L12 Al3Sc (111) (Pm-3m), thickness t = 14.1 Å / DFT-PBE / work function: 4.6 eV
alpha-cristobalite O2Si (001), thickness t = 7.0 Å / DFT (LDA) / E_surf: 2.3 J m-2 [experiment: O2Si (phase not stated): mean surface energy = 0.287 J/m²]
ordered Si0.5Ge0.25Sn0.25 (11-20) (R3m), slab thickness 10.3 Å, H-passivated / DFT-r2SCAN / CBM depth below vacuum: 3.4 eV
O5Ta2 (Pmmn) / DFT-PBE (remark: doubtful: it includes the strain energy of another functional's geometry) / formation enthalpy: -2.8 eV atom⁻¹ [experiment: O5Ta2 (β): formation enthalpy = -489 kcal/mol, or -3.029 eV/atom (powder, 298.15 K, combustion bomb calorimetry)]
Zr2NbMoC4 (P-1), Si substituting for C (next to 2 Mo, 1 Nb and 3 Zr), 1 in 16 / DFT-PBE / unit-cell parameter a: 3.273 angstrom / lattice constant b: 5.635 angstrom / cell parameter along the c axis: 5.623 angstrom / average bond length at the dopant site (6 nearest neighbors): 2.532 angstrom / relative change in volume per atom: 3.429 %
CdMgS4Zn2 (P3m1) / revPBE / calculated E_g^dir: 1.828 eV
ferroelectric NNaO2 (010), thickness t = 10.8 Å / DFT-PBEsol / ionisation energy: 6.2 eV
ScGaAl2N4 (Cm), (010) surface, 4.9 Å film / DFT-PBE / mean distance to the closest neighbouring atom: 1.873 angstrom / film thickness measured between the outermost atomic centers: 3.506 angstrom / minimum atomic pair distance r_min: 1.804 angstrom